Computed values

compound, space group, case, functional, result
Ir5Rh, Amm2, "Ag substituting for Rh, 1 in 6", r2SCAN meta-GGA, lattice constant a 4.418 Å; lattice constant b 2.732 Å; lattice constant c 14.17 Å; mean distance from the doped site to its 12 nearest neighbours 2.755 Å; change in volume per atom 0.542 %
Ca₂Cu₄AlGe₃, "C222, no. 21", "Ag dopant on a Cu site (Ag_Cu) (site 3 of 3), 1 in 12", r2SCAN meta-GGA, lattice constant a 5.734 Å; lattice constant b 5.738 Å; lattice constant c 10.56 Å; mean distance from the doped site to its 5 nearest neighbours 2.613 Å; change in volume per atom 1.692 %
rock-salt MgSe, "Fm-3m, no. 225", "Te dopant on a Mg site (Te_Mg), 1 in 27", HSE06 hybrid DFT, lattice constant a 5.503 Å; mean distance from the doped site to its 6 nearest neighbours 2.907 Å; change in volume per atom 2.047 %
In₃Te₄, "R-3m, no. 166", "Au dopant on an In site (Au_In) (site 2 of 2), 1 in 12", r2SCAN+D3(BJ), lattice constant a 4.260 Å; lattice constant c 40.63 Å; mean distance from the doped site to its 6 nearest neighbours 2.903 Å; change in volume per atom -1.692 %
RbCaH₃, "Pm-3m, no. 221", "Y dopant on a Ca site (Y_Ca), 25% Y", r2SCAN meta-GGA, lattice constant a 4.498 Å; mean distance from the doped site to its 6 nearest neighbours 2.199 Å; change in volume per atom -1.120 %
Al7P3As4, P1, "S substituting for As (site 4 of 4), 1 in 8", r2SCAN meta-GGA, lattice constant a 3.967 Å; lattice constant b 6.795 Å; lattice constant c 11.72 Å; mean distance from the doped site to its 4 nearest neighbours 2.438 Å; change in volume per atom -1.374 %
Zr2WTi2C5, R3m, "B substituting for C (next to 3 Ti and 3 W), 1 in 20", r2SCAN meta-GGA, lattice constant a 3.180 Å; lattice constant c 38.85 Å; mean distance from the doped site to its 6 nearest neighbours 2.231 Å; change in volume per atom 0.407 %
Cu₂MnGeTe₄, "Fmm2, no. 42", -, r2SCAN meta-GGA, lattice constant a 8.636 Å; lattice constant b 8.638 Å; lattice constant c 11.95 Å; density 5.699 g/cm³; mean distance to the nearest neighbour 2.597 Å; mean distance from Mn to its 4 nearest neighbours 2.737 Å
Rh4ZnGe2, P4/mmm, -, r2SCAN meta-GGA, lattice constant a 4.143 Å; lattice constant c 5.833 Å
LN-type ZnSnO₃, -, "H dopant on an O site (H_O), 1 in 24", r2SCAN meta-GGA, lattice constant a 5.281 Å; lattice constant c 14.09 Å; mean distance from the doped site to its 4 nearest neighbours 2.251 Å; change in volume per atom 1.262 %
CaZnHf2N4, Cmcm, "Li substituting for Zn, 1 in 4", r2SCAN meta-GGA, lattice constant a 3.259 Å; lattice constant b 10.83 Å; lattice constant c 11.19 Å; mean distance from the doped site to its 4 nearest neighbours 1.914 Å; change in volume per atom -1.247 %
cubic BaSnO₃, -, "Gd dopant on a Ba site (Gd_Ba), 12.5% Gd", DFT (PBEsol), lattice constant a 4.129 Å; mean distance from the doped site to its 12 nearest neighbours 2.814 Å; change in volume per atom 0.539 %
Ta₃Ti₂VC₆, "P-1, no. 2", "Sn dopant on a Ta site (Sn_Ta) (site 2 of 2), 1 in 6", r2SCAN meta-GGA, lattice constant a 3.113 Å; lattice constant b 5.377 Å; lattice constant c 8.207 Å; mean distance from the doped site to its 6 nearest neighbours 2.243 Å; change in volume per atom 1.464 %
Rb2PdAgF6, I4/mmm, "Ca substituting for Rb, 1 in 6", DFT (PBEsol), lattice constant a 6.143 Å; lattice constant c 8.578 Å; mean distance from the doped site to its 12 nearest neighbours 2.754 Å; change in volume per atom 0.165 %
BaYF5, C2/c, -, HSE06 hybrid DFT, lattice constant a 4.424 Å; lattice constant b 16.22 Å; lattice constant c 5.909 Å
Rb2ThAg2Se4, C2/m, -, r2SCAN meta-GGA, lattice constant a 15.72 Å; lattice constant b 4.341 Å; lattice constant c 8.225 Å; β of the conventional cell 109.8 °
ordered Sr₀.₂₅Ca₀.₇₅Zn₂, "Cm, no. 8", -, r2SCAN meta-GGA, lattice constant a 9.656 Å; lattice constant b 5.575 Å; lattice constant c 9.589 Å
HfNb₃V₂N₆, "P3m1, no. 156", "Zr dopant on a Hf site (Zr_Hf), 1 in 4", r2SCAN meta-GGA, lattice constant a 2.938 Å; lattice constant c 16.28 Å; mean distance from the doped site to its 6 nearest neighbours 2.245 Å; change in volume per atom 0.128 %
HgGa₂Po₄, "I-42m, no. 121", "Zn dopant on a Ga site (Zn_Ga), 1 in 10", r2SCAN meta-GGA, lattice constant a 6.139 Å; lattice constant c 13.03 Å; mean distance from the doped site to its 4 nearest neighbours 2.756 Å; change in volume per atom -0.509 %
Sc3RuGa2Al3, P-62m, -, r2SCAN meta-GGA, lattice constant a 6.633 Å; lattice constant c 4.150 Å; density 4.792 g/cm³; mean distance to the nearest neighbour 2.660 Å; shortest distance between two atoms 2.595 Å
chalcopyrite CuInTe₂, -, "S dopant on a Te site (S_Te), 1 in 16", r2SCAN meta-GGA, lattice constant a 6.198 Å; lattice constant c 12.36 Å; mean distance from the doped site to its 4 nearest neighbours 2.441 Å; change in volume per atom -2.100 %
Sn₂Si₉C, "P3m1, no. 156", "Ga dopant on a Si site (Ga_Si) (site 6 of 9), 1 in 27", r2SCAN meta-GGA, lattice constant a 3.841 Å; lattice constant c 19.30 Å; mean distance from the doped site to its 4 nearest neighbours 2.380 Å; change in volume per atom 0.293 %
Cd₅ZnS₂Te₄, "P1, no. 1", "I dopant on a Te site (I_Te) (site 3 of 4), 1 in 8", r2SCAN meta-GGA, lattice constant a 4.467 Å; lattice constant b 7.757 Å; lattice constant c 11.70 Å; mean distance from the doped site to its 4 nearest neighbours 3.028 Å; change in volume per atom 2.408 %
ordered Sn₀.₅Ge₆.₅C, "Cm, no. 8", "As dopant on a Ge site (As_Ge) (site 1 of 13), 1 in 39", r2SCAN meta-GGA, lattice constant a 6.735 Å; lattice constant b 3.891 Å; lattice constant c 25.71 Å; mean distance from the doped site to its 4 nearest neighbours 2.475 Å; change in volume per atom 0.589 %